Computed values

formula, case, functional, remark, result
β-Si3N4(0001) with 6.0 NH2 and 6.0 NH per nm², "band of the rock of CH3 bonded to Si (2 modes per cell) at the reacting site after the step N-H* + SiMe2(NMe2)2 → N-SiMe(NMe2)2* + CH4, 1.5 nm² cell", DFT (PBEsol), "not checked against measurements; the product may have lower forms; rough, from few k-points", "infrared intensity (per cell, summed over both in-plane directions) 280 km/mol"
amorphous SiO2 with surface trimethylsilyloxy (2.1 nm⁻²) and OH (2.1 nm⁻²) species, "band of the rock of CH3 bonded to Si (mixed with the antisymmetric Si-C stretch of CH3 bonded to Si; motion of the slab's own bonds; the 3rd highest in wavenumber of 3 such; 10 modes per cell), cell area 1.5 nm²", DFT (PBEsol), "not checked against measurements; one small patch, and a learned potential made the glass; less sure, as it couples to atoms that were held", "infrared intensity (per cell, field normal to the surface) 7.0 km/mol"
"Si(100)-(2×1) with coadsorbed NH2 and H (one pair per dimer, all NH2 along one edge of the dimer row)", "band of the symmetric Mo-O stretch of O bonded to Mo (one mode per cell) at the reacting site after the step N-H* + MoO2Cl2 → N-MoO2Cl* + HCl, cell area 1.2 nm²", DFT (PBEsol), not checked against measurements; the product may have lower forms, "infrared intensity (per cell, field normal to the surface) 2.1 km/mol"
AlN(0001) with three NH2 and one NH3 per four surface Al atoms (one adsorbate on each), "band of the rock of NH2 bonded to Al (the 3rd highest in wavenumber of 3 such; 2 modes per cell), cell area 1.0 nm²", rev-vdW-DF2, not checked against measurements; the slab has an unscreened polarization field, "infrared intensity (per cell, field normal to the surface) 2.8 km/mol"
hydroxylated α-Al2O3(0001) with a bridging OH density of 15.3 nm⁻², "band of the bend of OH bonded to two Al and Hf (the 3rd highest in wavenumber of 3 such; 2 modes per cell) at the reacting site after the step O-H* + Hf(OMe)4 → O-Hf(OMe)3* + MeOH, cell area 1.4 nm²", r2SCAN+rVV10, "not checked against measurements; the product may have lower forms; less sure, as it couples to atoms that were held", "infrared intensity (per cell, field normal to the surface) 13 km/mol"